DFT results

β-GaS (No. 194); r²SCAN; total magnetic moment per atom: 0.00 μ_B/atom
NaLi3TeO5 (No. 2); r²SCAN; total magnetic moment per atom: 0.00 μ_B/atom
Sn2P2Se6 (No. 148); HSE06+D3; total magnetic moment per atom: 0.00 μ_B/atom
Li2AgLuCl6 (lithium silver lutetium chloride) (No. 12); r²SCAN; total magnetic moment per atom: 0.00 μ_B/atom